First-principles data

Ru2Sc7Te2 (Imm2) was studied in r²SCAN, where its density of states at the Fermi energy including spin-orbit interaction equals 0.55 per eV per atom.
GeSnY2Zn (Pmmn) was studied in r²SCAN, where its density of states at the Fermi energy including spin-orbit interaction equals 0.25 per eV per atom.
Ir3La6Pd (P2_1/m) was studied in r²SCAN, where its density of states at the Fermi energy including spin-orbit interaction equals 0.64 per eV per atom.
Within r²SCAN, DyIr2Si2 (P4/nmm) is found to have a density of states at the Fermi energy including spin-orbit interaction of 0.44 per eV per atom.
ordered In0.5Ga0.5Sn (P4/mmm) was studied in r²SCAN, where its density of states at the Fermi energy including spin-orbit interaction equals 0.40 per eV per atom.
MoVW (C2/m) was studied in r²SCAN, where its density of states at the Fermi energy including spin-orbit interaction equals 0.51 per eV per atom.
Within r²SCAN, MgAu3Sn (Pmmn) is found to have a density of states at the Fermi energy including spin-orbit interaction of 0.31 per eV per atom.
Within r²SCAN, LaAu6In (Pmm2) is found to have a density of states at the Fermi energy including spin-orbit interaction of 0.37 per eV per atom.
Within r²SCAN, Hf3N2 (R3m) is found to have a density of states at the Fermi energy including spin-orbit interaction of 0.47 per eV per atom and a cohesive energy per atom with spin-orbit coupling (SOC) of 7.03 eV atom⁻¹.
ordered Ba0.5Sr0.5AuGa (P-3m1) was studied in r²SCAN, where its density of states at the Fermi energy including spin-orbit interaction equals 0.81 per eV per atom.
Within r²SCAN, CdGd4Pt (F-43m) is found to have a density of states at the Fermi energy including spin-orbit interaction of 0.76 per eV per atom.
Within r²SCAN, Pd3Pt4Ti (I4/mmm) is found to have a density of states at the Fermi energy including spin-orbit interaction of 0.96 per eV per atom.
CoGaHfIr (F-43m) was studied in r²SCAN, where its density of states at the Fermi energy including spin-orbit interaction equals 0.27 per eV per atom.
Ti4Ni3Ir (R-3m) was studied in r²SCAN, where its density of states at the Fermi energy including spin-orbit interaction equals 1.03 per eV per atom and its cohesive energy per atom with spin-orbit coupling (SOC) equals 5.35 eV atom⁻¹.
Within r2SCAN+rVV10, InSb2Se (P2_1/m) is found to have a density of states at the Fermi energy including spin-orbit interaction of 0.23 per eV per atom.
Pt2Cu5Al (Pbam) was studied in r²SCAN, where its density of states at the Fermi energy including spin-orbit interaction equals 0.24 per eV per atom and its cohesive energy per atom with spin-orbit coupling (SOC) equals 4.53 eV atom⁻¹.
HgCd2In2Br6 (P2/m) was studied in r2SCAN+rVV10, where its density of states at the Fermi energy including spin-orbit interaction equals 0.03 per eV per atom.
Within r²SCAN, IrTa4 (I4/m) is found to have a density of states at the Fermi energy including spin-orbit interaction of 0.52 per eV per atom and a cohesive energy per atom with spin-orbit coupling (SOC) of 7.64 eV atom⁻¹.
Within r²SCAN, MgRh2Ta (P4/mmm) is found to have a density of states at the Fermi energy including spin-orbit interaction of 0.67 per eV per atom and a cohesive energy per atom with spin-orbit coupling (SOC) of 5.53 eV atom⁻¹.
Within r2SCAN+rVV10, Y6ZnTe3Se2 (C2/m) is found to have a density of states at the Fermi energy including spin-orbit interaction of 0.35 per eV per atom.
AuC2GeNb4 (P-6m2) was studied in r²SCAN, where its density of states at the Fermi energy including spin-orbit interaction equals 0.56 per eV per atom.
Within r²SCAN, BaPPd2Sn (P4/nmm) is found to have a density of states at the Fermi energy including spin-orbit interaction of 0.50 per eV per atom.
Au4Ba2GeZn3 (P-4m2) was studied in r²SCAN, where its density of states at the Fermi energy including spin-orbit interaction equals 0.35 per eV per atom.
Within r²SCAN, Pd6ScTe (P4/mmm) is found to have a density of states at the Fermi energy including spin-orbit interaction of 0.50 per eV per atom.